Calculated properties

r2SCAN with HSE06 band edges + a hydrogenic model with r2SCAN's band mass run on cubic SrTiO3 (Pm-3m), Ta on Sr's site (remark: spin-orbit coupling matters here, and is left out; less sure for a partly filled d or f shell; the host's gap is unsure) finished: transition level above valence band (+3/+2) = 3.32 eV, transition level below conduction band (+3/+2) = 0.01 eV, transition level above valence band (+2/+1) = 3.33 eV, transition level below conduction band (+2/+1) = 0.00 eV, transition level above valence band (+1/0) = 3.33 eV, transition level below conduction band (+1/0) = 0.00 eV
a collision-limit estimate on CCSD(T)//PBE0-D3(BJ) with Lindemann falloff run on the gas-phase reaction CH3C(O)CHO → CH3CO + HCO (remark: not checked against measurements) finished: log10 of an upper bound on the rate constant in s⁻¹ (300 °C, in 100 Pa of N2) = -9.1